{"formula": "free-standing β-Ga2O3 (-201) slab (C2/m phase) with 6 cation layers", "case": "2 O added as peroxide to each face per 45 Å² cell, 2×1, Miller indices referred to a 12.2 × 3.0 × 5.8 Å cell", "xc": "r2SCAN on r2SCAN+rVV10 geometries", "remark": "not checked against measurements", "E_surf (mean of both faces, relative to the crystal and free O2 at 0 K) [J m⁻²]": 2.2, "relative energy with respect to bulk β (C2/m) and isolated O2 molecules at 0 K [meV per cation]": 523.9, "peroxide formation energy per added O, referenced to the clean slab and O2 (negative = exothermic) [eV]": 1.632, "abs(E_vac(top face) − E_vac(bottom face)) [eV]": 0.00}
{"formula": "a free-standing (111) film of 6 cation layers cut from polar orthorhombic (Pca21) HfO2", "case": "polar axis c, with 1 × (OH⁻ added on the positive face and H⁺ added on the negative face) per 45 Å² cell", "xc": "PBEsol on r2SCAN+rVV10 geometries", "remark": "not checked against measurements", "E_surf (mean of both faces, relative to the crystal and free H2O at 0 K) [J m⁻²]": 1.0, "E_rel w.r.t. monoclinic P21/c bulk and H2O(g) at 0 K [meV per cation]": 293.3, "total energy of the corresponding bulk phase relative to the bulk m-phase (P21/c) [meV per cation]": 60.0, "ΔE per surface charge pair added by H2O uptake, vs. the bare slab (negative if favorable) [eV]": -2.579}
{"formula": "freestanding (100)-oriented antipolar Pbca Hf0.5Zr0.5O2 thin film with a thickness of 2 cation layers", "case": "indices in the a, b, c = 10.0, 5.2, 5.1 Å setting, Hf/Zr alternating plane by plane, adsorbate-free", "xc": "one-shot HSE06 on r2SCAN+rVV10 orbitals and geometries", "remark": "not checked against measurements; it may have no barrier to the lower form; only metastable", "E_surf (mean of both faces) [J m⁻²]": 1.7, "ΔE_tot w.r.t. the bulk P21/c phase [meV per cation]": 1443.8}
{"formula": "a free-standing (110) film of 10 cation layers cut from zinc blende (F-43m) ZnO", "case": "indexed on a 4.5 × 4.5 × 4.5 Å cell, 2×2 cell, with 6 H2O taken up on each face per 58 Å² cell", "xc": "r2SCAN on r2SCAN+rVV10 geometries", "remark": "the same calculation in r2SCAN+rVV10 missed its lab check", "E_surf (mean of both faces, relative to the crystal and free H2O at 0 K) [J m⁻²]": -0.7, "[E(slab + n H2O) − E(bare slab) − n E(H2O)]/n [eV]": -1.113}
{"formula": "cubic W(433)", "sg": "Im-3m, #229", "case": "vicinal to (211), no surface reconstruction", "xc": "DFT (PBEsol)", "remark": "not checked against measurements", "E_surf [J m⁻²]": 3.9, "lab value": "W (Im-3m): mean surface energy = 2.9 J/m²"}
{"formula": "freestanding GeO2 thin film with (110) surfaces and 4 cation layers derived from the orthorhombic α-PbO2-type structure (Pbcn)", "case": "indexed in a 4.3 × 5.3 × 4.8 Å basis, double-sided H2O adsorption, 3 per side per 33 Å² cell", "xc": "LDA on r2SCAN+rVV10 geometries", "remark": "the same calculation in r2SCAN+rVV10 missed its lab check", "E_surf (mean of both faces, relative to the crystal and free H2O at 0 K) [J m⁻²]": -1.1, "[E(slab + n H2O) − E(bare slab) − n E(H2O)]/n [eV]": -1.803}
{"formula": "self-standing CeO2(100) film of 6 cationic layers derived from the bulk Fm-3m fluorite structure", "case": "1 added O (peroxo) per side per 29 Å² cell", "xc": "one-shot HSE06 on r2SCAN+rVV10 orbitals and geometries", "remark": "not checked against measurements", "E_surf (mean of both faces, relative to the crystal and free O2 at 0 K) [J m⁻²]": 1.4, "film energy relative to the bulk cubic (fluorite, Fm-3m) phase and free O2 molecules at 0 K [meV per cation]": 443.2, "peroxide formation energy per added O, referenced to the clean slab and O2 (negative = exothermic) [eV]": -0.116, "shift in bulk-based ionization potential from the bare-slab value (averaged over both surfaces) [eV]": 0.31}
{"formula": "free-standing θ-Al2O3(010) slab (C2/m) with 10 cation layers", "case": "indexed in a 11.8 × 2.9 × 5.6 Å basis, double-sided H2O adsorption, 3 per side per 64 Å² cell", "xc": "r2SCAN+rVV10", "remark": "this method missed its lab check", "E_surf (mean of both faces, relative to the crystal and free H2O at 0 K) [J m⁻²]": 0.6, "[E(slab + n H2O) − E(bare slab) − n E(H2O)]/n [eV]": -2.025}